First-principles data

Calculations on lithium palladium hydride (LiPdH) in P4/mmm with WC yield a density of states within about 0.2 eV of the Fermi energy of 0.144 states/eV per atom.
Calculations on the (100) surface of La3Al2Sn2 in Immm (8.8 Å film) with HSEsol yield a density of states within about 0.2 eV of the Fermi energy of 0.728 states/eV per atom.
With SCAN+rVV10, we obtain for a (11-20) slab of La-Pd-Ga compound LaPd2Ga in R-3m (13.1 Å film) a density of states within about 0.2 eV of the Fermi energy of 0.561 states/eV per atom.
Calculations on a (100) film of PdAg3 (about 12 Å thick ({0001} on the underlying hexagonal axes), with Au for the outermost Ag) with GGA-PBEsol yield a density of states within about 0.2 eV of the Fermi energy of 0.275 states/eV per atom.
With HSE, we obtain for a (100) slab of Pd-Au-Al compound Pd2Au6Al in C2/m (21.1 Å film) a density of states within about 0.2 eV of the Fermi energy of 0.257 states/eV per atom.
With GGA-PBEsol, we obtain for a (11-20)-oriented film of tantalum molybdenum carbide (TaMo2C) (about 8 Å thick (on the ordered crystal's own axes)) a density of states within about 0.2 eV of the Fermi energy of 0.855 states/eV per atom.
Calculations on a (10-10)-oriented film of ruthenium zinc silicide (RuZn2Si) (about 10 Å thick (on the ordered crystal's own axes)) with HSE (remark: doubtful) yield a density of states within about 0.2 eV of the Fermi energy of 0.343 states/eV per atom.
With r2SCAN+rVV10, we obtain for the Co-Ga compound CoGa2 in I4/mmm a density of states within about 0.2 eV of the Fermi energy of 0.523 states/eV per atom.